| compound | space group | system | method | remark | result |
|---|---|---|---|---|---|
| cluster of 3 tantalum atoms on a bare (101̄0)-oriented wurtzite ZnO substrate | - | best structure found, including reacted configurations | r2SCAN+rVV10 | this method missed its lab check; may include a change of the surface itself; it reacts with the surface, and a lower structure may well be missing | energy per atom to break the cluster up completely into isolated adatoms on the surface 0.85 eV; energy per atom relative to the bulk metal -0.26 eV; average binding energy per atom of the supported cluster, free-atom reference (positive = bound) 8.57 eV |
| wurtzite AlN | P6₃mc | N-site S complexed with an Al-site vacancy, defect charge of -2 | r2SCAN meta-GGA | - | 4-atom average of the Al net atomic charge (Bader) at 3.2 Å from the defect center 2.40 e; 2-atom average of the Al net atomic charge (Bader) at 3.5 Å from the defect center 2.40 e; 2-atom average of the Al net atomic charge (Bader) at 3.7 Å from the defect center 2.40 e |
| gaseous InEt2⁺ | - | cation of: diethylindium | ωB97M-V//ωB97X-D3(BJ) | - | ground-state multiplicity 1 |
| CH₃O* → HCHO* + H* on Al/Sc-terminated Al₃Sc(111) | - | - | r2SCAN+rVV10//rev-vdW-DF2 | the same calculation in rev-vdW-DF2 missed its lab check | intrinsic activation energy of the surface step, from the adsorbed reactant 1.36 eV |
| a-Si₃N₄ with an areal density of 4.3 per nm² for NH₂ and 4.3 per nm² for NH | - | reaction CHO2* + H2 → HCOOH + H* at a full inhibitor layer of HCOOH (bound by HCOOH + NH2* → CHO2* + NH3; 4.3 per nm²), cell footprint 1.16 nm² | rev-vdW-DF2//r2SCAN+rVV10 | r2SCAN+rVV10 missed its lab check on layers' densities and losses; its edge-sharing tetrahedra may be unusually reactive; one patch of a glass that a learned potential made; the slab has a lower form | surface reaction barrier starting from the adsorbed state 1.94 eV; saddle-point energy relative to the isolated reactants 1.84 eV; ΔE, separated reactants → adsorbed products 0.83 eV; reaction energy including product desorption, relative to the separated reactants 0.92 eV; desorption energy of the gaseous by-product 0.09 eV |
| zinc-blende AlP | F4̄3m | P-site B, charge -2, defect conc. 1E20 cm-3, w/o free-carrier scattering | PBEsol (partly with r2SCAN force constants) + T-matrix and Boltzmann transport | the same calculation in r2SCAN missed its lab check on dopants that give free carriers | average inverse relaxation time for phonon-defect scattering at 1 THz (mass term only) 0.022 ns⁻¹; average inverse relaxation time for phonon-defect scattering at 1.5 THz (mass term only) 0.12 ns⁻¹; average inverse relaxation time for phonon-defect scattering at 2 THz (mass term only) 0.41 ns⁻¹; average inverse relaxation time for phonon-defect scattering at 3 THz (mass term only) 3.3 ns⁻¹; average inverse relaxation time for phonon-defect scattering at 4 THz (mass term only) 14 ns⁻¹; average inverse relaxation time for phonon-defect scattering at 6 THz (mass term only) 39 ns⁻¹ |
| Li₂RhAl | F4̄3m | orientation-averaged, single crystal, diffuse surface scattering (p = 0) | RPBE + a Boltzmann size-effect model | not checked against measurements; its bulk resistivity comes from a calculation that missed its lab check | ρ(295 K) of a square wire, w = h = 5 nm 26.6 μΩ cm; ρ(295 K) of a square wire, w = h = 10 nm 17.0 μΩ cm; ρ(295 K) of a square wire, w = h = 20 nm 12.1 μΩ cm; ρ(295 K) of a square wire, w = h = 50 nm 9.29 μΩ cm |
| amorphous oxide with a metal composition of In:Ga:Zn = 2:1:1 | - | In atom (neighbours O at 2.08, 2.15, 2.20, 2.24 and 2.26 Å; H at 1.84 Å; nearest metal Zn at 2.94 Å; 1.84 Å from the defect) at interstitial H (charge -1; as H on metal; nearest metals In at 1.8 Å, Zn at 1.9 Å, Zn at 1.9 Å, Zn at 2.3 Å and Ga at 3.2 Å) | LAK on r2SCAN geometries | such values missed their lab check, which had only other elements; a learned potential made the glass; usually not the lowest form at this charge | C_Q (e²qQ/h) of ¹¹⁵In 215 MHz; EFG asymmetry parameter η 0.28 |
| C11b MoSi2(100) with a flat, clean surface | - | primitive 2D unit cell of the surface | r2SCAN + Boltzmann transport | this method missed its lab check on pure metals | drift-momentum loss fraction 1 − p on electron scattering (specular = 0) 0.035; direction-averaged (ρ − ρ_bulk)·d per surface of a thick film 2.84 μΩ cm nm; excess resistivity × film thickness per surface, thick-film limit, for current flow along [010] 1.23 μΩ cm nm; excess resistivity × film thickness per surface, thick-film limit, for current flow along [001] 4.47 μΩ cm nm; diffuse scattering fraction 1 - p before relaxation (0 for specular scattering) 0.049; excess resistivity × film thickness per surface, thick-film limit, assuming completely diffuse surface scattering 82.00 μΩ cm nm |
| RuAl | Pm3̄m | Sn solute, chemical-potential range limited by precipitation of the pure elements or by vacancies forming spontaneously, without other compounds as competing phases | r2SCAN meta-GGA | this method missed its lab check; may not be converged with the cell's size; this route is in doubt | Q (V_Ru mechanism, equilibrium, Ru-rich, from the most stable site) 5.18 eV; equilibrium Ea for Ru-vacancy-assisted diffusion from the ground-state site, Al-rich 2.54 eV |
| amorphous oxide with a metal composition of In:Ga:Zn = 10:1:1 | - | O atom (bonded to 2 In and 1 Zn; 3.39 Å from the defect) at an O vacancy (charge 0; the missing O was bonded to 2 In and 1 Ga; nearest metals In at 1.7 Å, In at 1.8 Å, Ga at 2.2 Å, In at 3.6 Å and Zn at 3.8 Å) | r2SCAN meta-GGA | such values missed their lab check; a learned potential made the glass; it may ionize in a larger cell | nuclear quadrupole coupling constant C_Q of ¹⁷O 5.46 MHz; EFG asymmetry parameter η 0.51 |
| hydroxylated monoclinic ZrO₂(001) with 7.5 bridging OH/nm² | - | reaction O-H* + Zr(NMe2)4 → O-Zr(NMe2)3* + HNMe2 (first ligand exchange), cell cross-section 1.07 nm² parallel to the surface | rev-vdW-DF2//r2SCAN+rVV10 | r2SCAN+rVV10 missed its lab check on barriers; includes a rearrangement after desorption; no saddle was found; other bonds change too; the barrier from the intact adsorbed state is unknown | effective energy barrier including the desorption step (largest climb from any state to any later state) 0.09 eV |